DFT results

Within DFT (r2SCAN), potassium astatide [P6_3/mmc] is found to have an energy difference ΔE vs. the rock salt (B1) structure of 67.62 meV atom⁻¹.
neptunium monophosphide [P-6m2] was studied in DFT (PBEsol), where its energy difference ΔE vs. the rock salt (B1) structure equals 271.9 meV atom⁻¹, its ν_H equals 0.354, its speed of sound (longitudinal, polycrystalline) equals 3.469 km/s, its aggregate shear-wave velocity V_S equals 1.651 km/s and its θ_D from elastic constants equals 199.9 K.
Within RPA@r2SCAN, strontium oxide [P6_3/mmc] is found to have an energy difference ΔE vs. the rock salt (B1) structure of 96.71 meV atom⁻¹.
Within GFN1-xTB (tight binding), titanium carbide [P-6m2] is found to have an energy difference ΔE vs. the rock salt (B1) structure of 335.9 meV atom⁻¹.